Simulation summary

r2SCANh gives LaBiO3 (space group R-3, No. 148) (at 2 GPa) a calculated minimum direct band gap of 3.911 eV.
TPSSh gives AgMgRhH6 (space group F-43m, No. 216) a calculated minimum direct band gap of 4.113 eV.
SCAN+rVV10 gives Y2ScAlN4 (space group Pmmm, No. 47) a calculated minimum direct band gap of 0.784 eV.
HSE12s gives MgNiTh2N4 (space group Pmm2, No. 25) (+4.5% shear deformation between [001] and [100]) (remark: doubtful) a calculated minimum direct band gap of 1.779 eV.
DFT-HSE06 predicts that MgCdSSe (space group P3m1, No. 156) (at 2 GPa) has a calculated minimum direct band gap of 2.299 eV.
DFT-HSE06 predicts that InAl2N3 (space group Imm2) has a calculated minimum direct band gap of 3.007 eV.
PBEsol+U gives SrNiTeO6 (space group P312, No. 149) (biaxially strained by +3.6% in the (0001) plane) a calculated minimum direct band gap of 1.529 eV.
HSE12s+SOC gives Sb2Se2Te (space group R-3m, No. 166) (ε_[11-20] = -3%, uniaxial) a calculated minimum direct band gap of 0.407 eV.
M06-SX predicts that AgSr2Br5 (space group C2/c, No. 15) has a calculated minimum direct band gap of 3.918 eV.
DFT-HSE06 gives rhombohedral barium titanate (space group R3m, No. 160) (at 8 GPa) a calculated minimum direct band gap of 3.470 eV. As measured, BaTiO3 (tetragonal, P4mm) at ambient pressure has a smallest direct gap of 3.05 eV (single crystal, 298 K, from k^2 extrapolation, optical absorption edge).
DFT-HSE06 predicts that RbCdIrH6 (space group F-43m, No. 216) has a calculated minimum direct band gap of 3.984 eV.
mTASK predicts that Fr2Tl2I3Br (space group Pm) (-1% uniaxial strain along [001]) has a calculated minimum direct band gap of 5.451 eV.
DFT-HSE06 predicts that BeTe (space group F-43m) (-1.5% uniaxial strain along [001]) has a calculated minimum direct band gap of 4.400 eV. As measured, unstrained BeTe (zinc blende, F-43m) has a smallest direct gap of 4.1 eV (300 K, optical reflection).
N12-SX gives RbPtO6I (space group P312, No. 149) (biaxially strained by -0.8% in the (11-20) plane) a calculated minimum direct band gap of 3.982 eV.
DD-RSH-CAM gives tetraphosphorus triselenide (space group Pnma, No. 62) a calculated minimum direct band gap of 2.843 eV.
GW (G0W0 from r2SCAN) predicts that Ag3SbSe3 (space group R3c) (on the lattice of Ag3SbS3) has a calculated minimum direct band gap of 1.401 eV.
DD-RSH-CAM+SOC predicts that barium oxide (space group P42/mnm, No. 136) has a calculated minimum direct band gap of 4.740 eV. Experiment gives BaO (NaCl type, Fm-3m) a smallest direct gap of 3.98 eV (single crystal, 2 K, direct gap at X point).
DFT-HSE06 gives NaSeO4 (space group P-1, No. 2) a calculated minimum direct band gap of 5.544 eV, a Hill shear modulus of 14.33 GPa, a Hill-averaged Young's modulus of 36.72 GPa, a VRH Poisson's ratio of 0.281, a longitudinal wave velocity of the polycrystalline aggregate of 3.871 km/s and a S-wave velocity of the polycrystalline material of 2.135 km/s.
M11 gives TiPtSn (space group F-43m, No. 216) (at the lattice parameters of TiPtGe) a calculated minimum direct band gap of 7.278 eV.
TM gives ilmenite cadmium metastannate (biaxially strained by -2.4% in the (10-10) plane) a calculated minimum direct band gap of 1.441 eV. When unstrained CdSnO3 (ilmenite, R-3) is measured, the band gap is 3.07 eV.
DFT-HSE06 predicts that ZrIrBi (space group F-43m, No. 216) has a calculated minimum direct band gap of 0.929 eV.
HSE12 predicts that SrAl2S4 (space group Cccm) has a calculated minimum direct band gap of 5.360 eV.
vdW-DF2 predicts that KHCl2 (space group R-3m) has a calculated minimum direct band gap of 5.165 eV.
DFT-HSE06 predicts that In4NP2As (space group P-4m2, No. 115) has a calculated minimum direct band gap of 0.365 eV.